Within r²SCAN, the (2-53) surface of TiZnAl17As19 (P1) (remark: on the second side of (2−53), next to As and Ti) is found to have a r2SCAN activation energy for dissociation of adsorbed H2 of 0.34 eV, a transition-state energy ETS for dissociative adsorption of H2 (r²SCAN) of -0.06 eV and an energy of dissociatively adsorbed H2 with adjacent fragments, using the r²SCAN functional of -0.57 eV.
Within r²SCAN, Zn3Al6SiP4Se8 (P2) is found to have a modulus of rigidity of 35 GPa and a Young's modulus (Y) of 87 GPa.
Within r²SCAN, CsHfAsSe (P21/m) is found to have a modulus of rigidity of 29 GPa and a Young's modulus (Y) of 72 GPa.
Within HSE, Sr3NiAs2S2 (Cmcm) is found to have a computed bandgap of 1.06 eV.
silver plumbite (C2/c) was studied in G0W0 with spin-orbit coupling, where its computed bandgap equals 2.05 eV.
Hg2Ni3O8 (C2/m) was studied in r2SCAN+U, where its heat of formation equals -0.63 eV/atom.
Within HSE, CrW5O18 (P21) is found to have a computed bandgap of 1.16 eV.
Within HSE, YbAlV2O8 (C2/m) is found to have a heat of formation of -2.81 eV/atom.
Within r²SCAN, Ti3Au2C2 (P-3m1) is found to have a bulk modulus of 170 GPa.
Within HSE, LuCuThS4 (P4122) is found to have a computed bandgap of 1.70 eV.
Within r2SCAN+rVV10, K2ZnTe2 (Ibam) is found to have a mean atomic volume of 34.7 Å^3/atom.
Within r²SCAN, SrPbIn2Ge8N14 (P1) is found to have a net magnetization of 0.00 Bohr magnetons per atom.
CuAl2PN4 (Pmn21) was studied in r²SCAN, where its mean atomic volume equals 10.0 Å^3/atom.
TiSbTe (P4/nmm) was studied in r²SCAN, where its theoretical density equals 6.94 g/cm^3, its signed distance to the hull of all other phases (positive above) equals 214 meV/atom, its E_coh per atom equals 3.57 eV/atom and its DOS at the Fermi level equals 0.29 per eV per atom.
Within r2SCAN+rVV10, (CO2)5(BCl3) (P1) is found to have a modulus of rigidity of 2 GPa and a Young's modulus (Y) of 7 GPa.
Within r²SCAN, the (100) Be2AsN3 surface (Cmc21) is found to have a surface formation energy of 1.57 J m⁻².
PbAs2O6 (P63/mcm) was studied in r²SCAN, where its bulk modulus equals 129 GPa.
Within HSE, CuTaW3O12 (P-1) is found to have a net magnetization of 0.00 Bohr magnetons per atom.
Within r2SCAN+rVV10, K2Zn3Se4 (P-4m2) is found to have a net magnetization of 0.00 Bohr magnetons per atom.
Within r2SCAN+rVV10, HfTe (P4/nmm) is found to have a bulk modulus of 54 GPa.
LiMn6Si6 (P6/mmm) was studied in r²SCAN, where its net magnetization equals 1.04 Bohr magnetons per atom.
Within r²SCAN, the (10-13) surface of HfTiW2C4 (P-3m1) is found to have a surface formation energy of 2.81 J m⁻².
the (001) sodium phosphate monobasic surface (P21/c) was studied in r²SCAN, where its surface formation energy equals 0.28 J m⁻².
The (021) surface of (CO2)(TeF6) (Cmmm) was studied in r2SCAN+rVV10, where its surface formation energy equals 0.12 J m⁻².